Calculated properties

Q: What does r²SCAN+rVV10 give for a shorted FeCAP made of (111)-oriented Pca21 ZrO2 and Ru(0001) electrodes (6 cation planes thick, hcp Ru strained to fit the film, abrupt single-domain model, polarization counted from cubic fluorite, with 1/2 O removed and 1/2 F added for each outermost cation at its top interface, polarized toward the top interface, at the interface that the polarization points toward) (remark: not checked against measurements)?
A: The greatest height of the film's O beyond its outermost cations is 0.73 Å.